Computed values

Within GGA-PBEsol, MoAl3Cu2 [#123] is found to have a bulk modulus B of 145 GPa. Within GGA-PBEsol, Ba2FeO2F2 [#139] is found to have a bulk modulus B of 79 GPa. NbW5Ta2 [#139] was studied in GGA-PBEsol, where its bulk modulus B equals 277 GPa. Within GGA-PBEsol, CsK2TlCl4 [P2/m] is found to have a bulk modulus B of 18 GPa. Zr6FeIn2 [#189] was studied in HSE, where its bulk modulus B equals 105 GPa. Within GGA-PBEsol, Ti4CuAlN2 [#187] is found to have a bulk modulus B of 167 GPa. Within GGA-PBEsol, Al3PAs2 [#25] is found to have a bulk modulus B of 77 GPa. Within r²SCAN, Y2AgSi [Fm-3m] is found to have a bulk modulus B of 79 GPa.